Calculated properties

Ti$_3$W$_3$Al$_2$ (10$\bar{1}$0) (R32, rhombohedral), 6.1 Å film / r2SCAN+SOC (remark: doubtful: it includes the strain energy of another functional's geometry) / surface energy per unit area: 2.4 J/m2